Calculations on LaMn4Sb12 [Im-3] with r2SCAN yield a heat of formation of -0.21 eV atom⁻¹.
With r²SCAN+D4, we obtain for H₂IBrO₂ [P1] a heat of formation of -0.31 eV atom⁻¹.
With r2SCAN, we obtain for HfCdCs₂O₄ [P2/m] a heat of formation of -2.18 eV atom⁻¹.
Calculations on Bi₄Ni₃Lu₃ [I4̄3d] with r2SCAN yield a heat of formation of -0.52 eV atom⁻¹.
With r²SCAN+U+rVV10, we obtain for MnNbCl6 [C2/c] a heat of formation of -1.53 eV atom⁻¹.
With r2SCAN, we obtain for UTaN2 [P63/mmc] a heat of formation of -1.20 eV atom⁻¹.
With r²SCAN+U, we obtain for U₂MnO₆ [Immm] a heat of formation of -3.25 eV atom⁻¹.
With r²SCAN+rVV10, we obtain for VTlLi₂O₄ [I4̄2m] a heat of formation of -2.19 eV atom⁻¹.
Calculations on Y2Mg4Ga2Si [Pm] with r2SCAN yield a heat of formation of -0.46 eV atom⁻¹.
Calculations on SnAu₂BaSe₄ [I222] with r2SCAN yield a heat of formation of -0.83 eV atom⁻¹.
Calculations on Al₃Pt₂Ce [P6/mmm] with r2SCAN yield a heat of formation of -1.05 eV atom⁻¹.
With r²SCAN+rVV10, we obtain for barium hexafluorotitanate (BaTiF₆) [R3̄m] a heat of formation of -4.01 eV atom⁻¹.